DFT (r2SCAN) predicts that CrH2O2 in I4_122, tetragonal has a density ρ of 2.85 g/cc, an energy above the convex hull of competing phases of 273 meV per atom and a cohesive energy (E_coh) of 4.04 eV/atom.
DFT (r2SCAN) predicts that LuZn2 in Imma, orthorhombic has a density ρ of 9.15 g/cc, an energy above the convex hull of competing phases of -44 meV per atom, a cohesive energy (E_coh) of 2.84 eV/atom and a DOS at the Fermi level of 0.44 per eV per atom.
DFT (PBE) gives L12 Mg3Sn a density ρ of 3.51 g/cc, an energy above the convex hull of competing phases of 6 meV per atom, a cohesive energy (E_coh) of 2.05 eV/atom and a DOS at the Fermi level of 0.37 per eV per atom.
DFT (r2SCAN) gives BeCo2Fe in Fm-3m, cubic a density ρ of 7.55 g/cc, an energy above the convex hull of competing phases of 54 meV per atom, a cohesive energy (E_coh) of 4.63 eV/atom and a DOS at the Fermi level of 0.63 per eV per atom.
DFT (r2SCAN) gives As2CuTm in P4/nmm, tetragonal a density ρ of 8.78 g/cc, an energy above the convex hull of competing phases of -12 meV per atom and a DOS at the Fermi level of 0.19 per eV per atom.
DFT (PBE) gives AgGdMgZn in F-43m, cubic a density ρ of 6.93 g/cc, an energy above the convex hull of competing phases of 1 meV per atom, a cohesive energy (E_coh) of 2.52 eV/atom and a DOS at the Fermi level of 0.53 per eV per atom.
DFT (r2SCAN) gives BaCoH6Rb in F-43m, cubic a density ρ of 3.79 g/cc, an energy above the convex hull of competing phases of -33 meV per atom and a cohesive energy (E_coh) of 2.84 eV/atom.
DFT (PBE) gives BIrOs8 in P-6m2, hexagonal a density ρ of 21.16 g/cc, an energy above the convex hull of competing phases of 22 meV per atom, a cohesive energy (E_coh) of 8.11 eV/atom and a DOS at the Fermi level of 0.59 per eV per atom.
DFT (r2SCAN) predicts that CoMn2O6Ta in P1, triclinic has a density ρ of 6.76 g/cc and an energy above the convex hull of competing phases of 67 meV per atom.
DFT (r2SCAN) predicts that AlBeNi2 in Fm-3m, cubic has a density ρ of 6.15 g/cc, an energy above the convex hull of competing phases of 61 meV per atom, a cohesive energy (E_coh) of 4.68 eV/atom and a DOS at the Fermi level of 0.51 per eV per atom.
DFT (PBE) predicts that CaZrSi2O7 in C2 has a density ρ of 3.55 g/cc, an energy above the convex hull of competing phases of 0 meV per atom and a cohesive energy (E_coh) of 6.62 eV/atom. When it is measured, the density is 3.63 g/cm³ (gittinsite).
r2SCAN+U gives Cs2NiO3 in Cmcm, orthorhombic a density ρ of 4.93 g/cc and an energy above the convex hull of competing phases of 92 meV per atom.
DFT (r2SCAN) predicts that Be2Cr2Ni in I4/mmm, tetragonal has a density ρ of 5.57 g/cc, an energy above the convex hull of competing phases of 177 meV per atom, a cohesive energy (E_coh) of 3.93 eV/atom and a DOS at the Fermi level of 0.47 per eV per atom.
r2SCAN+rVV10 gives KLa2I5 in I4/mcm a density ρ of 5.31 g/cc, an energy above the convex hull of competing phases of 48 meV per atom and a cohesive energy (E_coh) of 3.70 eV/atom.
DFT (PBE) predicts that Bi2N2U3 in I4/mmm, tetragonal has a density ρ of 12.60 g/cc, an energy above the convex hull of competing phases of 36 meV per atom, a cohesive energy (E_coh) of 5.67 eV/atom and a DOS at the Fermi level of 1.44 per eV per atom.
DFT (PBE) gives Pr2RhGe2 in C2/m a density ρ of 7.61 g/cc and a DOS at the Fermi level of 0.61 per eV per atom.
DFT (r2SCAN) gives CeNi5Sn3 in Cmcm a density ρ of 8.39 g/cc, an energy above the convex hull of competing phases of 94 meV per atom, a cohesive energy (E_coh) of 4.38 eV/atom and a DOS at the Fermi level of 0.65 per eV per atom.
DFT (r2SCAN) predicts that La3Li3Si2Sn in P-62m, hexagonal has a density ρ of 4.58 g/cc, an energy above the convex hull of competing phases of -10 meV per atom, a cohesive energy (E_coh) of 3.92 eV/atom and a DOS at the Fermi level of 0.10 per eV per atom.
r2SCAN+rVV10 gives Hg2O3Te in Pma2, orthorhombic a density ρ of 8.22 g/cc, an energy above the convex hull of competing phases of 45 meV per atom and a cohesive energy (E_coh) of 2.78 eV/atom. Measurements on Hg2O3Te (Pma2) find a density of 8.108 g/cm³ (magnolite, calculated from X-ray cell).
DFT (r2SCAN) predicts that As4Ba2CoMn3 in P4_2/nnm, tetragonal has a density ρ of 5.82 g/cc and a cohesive energy (E_coh) of 3.85 eV/atom.
DFT (r2SCAN) gives B2Pu in P6/mmm, hexagonal a density ρ of 12.48 g/cc, a cohesive energy (E_coh) of 5.69 eV/atom and a DOS at the Fermi level of 0.77 per eV per atom. Measurements on it find a density of 12.674 g/cm³ (X-ray density).
DFT (r2SCAN) gives Be2CoTi in I4/mmm, tetragonal a density ρ of 5.00 g/cc, an energy above the convex hull of competing phases of 103 meV per atom, a cohesive energy (E_coh) of 4.46 eV/atom and a DOS at the Fermi level of 0.42 per eV per atom.
DFT (r2SCAN) gives Cs2HfS3 in C2/m (no spin) a density ρ of 4.97 g/cc and a cohesive energy (E_coh) of 4.37 eV/atom.
r2SCAN+rVV10 gives S7Te2 in C2, monoclinic a density ρ of 3.22 g/cc, an energy above the convex hull of competing phases of 59 meV per atom and a cohesive energy (E_coh) of 2.89 eV/atom.
DFT (r2SCAN) predicts that BaWN3 in P21/c has a density ρ of 7.19 g/cc, an energy above the convex hull of competing phases of 37 meV per atom and a cohesive energy (E_coh) of 5.67 eV/atom.
DFT (PBE) predicts that Co2Ga2Mn in P-3m1, trigonal has a density ρ of 7.63 g/cc, an energy above the convex hull of competing phases of 116 meV per atom, a cohesive energy (E_coh) of 3.94 eV/atom and a DOS at the Fermi level of 0.61 per eV per atom.
r2SCAN+rVV10 predicts that CoO6RuSr2 in C2/m, monoclinic has a density ρ of 6.06 g/cc, an energy above the convex hull of competing phases of 1 meV per atom and a cohesive energy (E_coh) of 5.40 eV/atom.
vdW-DF3-opt2 predicts that HfHg2I6 in P1, triclinic has a density ρ of 6.00 g/cc.
DFT (r2SCAN) gives Fe12GaN4 in Im-3, cubic a density ρ of 7.12 g/cc, an energy above the convex hull of competing phases of 128 meV per atom, a cohesive energy (E_coh) of 4.61 eV/atom and a DOS at the Fermi level of 0.40 per eV per atom.
DFT (PBE) gives CuLiS in F-43m, cubic a density ρ of 3.94 g/cc, an energy above the convex hull of competing phases of 25 meV per atom and a cohesive energy (E_coh) of 3.46 eV/atom.
DFT (r2SCAN) gives scheelite-type AgO4Re a density ρ of 7.13 g/cc, an energy above the convex hull of competing phases of -147 meV per atom and a cohesive energy (E_coh) of 5.04 eV/atom. Measurements on AgO4Re (I41/a) find a density of 7.05 g/cm³ (298 K).
DFT (PBE) gives EuPdSb in Pnma, orthorhombic a density ρ of 8.77 g/cc, an energy above the convex hull of competing phases of -104 meV per atom, a cohesive energy (E_coh) of 3.76 eV/atom and a DOS at the Fermi level of 1.03 per eV per atom.